Computed values

monoclinic La₂C₂S (C2/c, #15) was studied in DFT (r2SCAN), where its states at the Fermi level per eV per atom of its element (La 5d) equals 0.37, its states at the Fermi level per eV per atom of its element (La 4f) equals 0.095, its states at the Fermi level per eV per atom of its element (C 2p) equals 0.23 and its states at the Fermi level per eV per atom of its element (S 3p) equals 0.058.

Within DFT (r2SCAN), FePd2 (P-3m1) is found to have a formation energy of -0.11 eV per atom.